{"formula": "CdSnS2", "sg": "P63mc, #186", "case": "(11-20) surface, 9.9 Å thin film", "xc": "HISS", "calculated band gap [eV]": 2.4}
{"formula": "VHf3NbC5", "sg": "Imm2, #44", "xc": "HSE06", "calculated band gap [eV]": 0.0}
{"formula": "TaNbC2", "sg": "I41/amd, #141", "case": "(101) surface, 4.0 Å thin film", "xc": "HSE06", "calculated band gap [eV]": 0.0}
{"formula": "Ga3Al2P4Sb", "sg": "Cm", "case": "(010) surface, 3.9 Å film", "xc": "HISS", "calculated band gap [eV]": 2.8}
{"formula": "Sc2InN3", "sg": "Cmcm, #63", "xc": "HSEsol", "calculated band gap [eV]": 1.7}
{"formula": "Pd2Au3Sn2", "sg": "C2/m, #12", "case": "(010) surface, 7.0 Å thin film", "xc": "HSE12s", "calculated band gap [eV]": 0.0}
{"formula": "MgY2Sc", "sg": "P4mm, #99", "case": "(110) surface, 9.9 Å thin film", "xc": "HISS", "calculated band gap [eV]": 0.0}
{"formula": "VPt3", "sg": "P63/mmc", "xc": "TM", "calculated band gap [eV]": 0.0}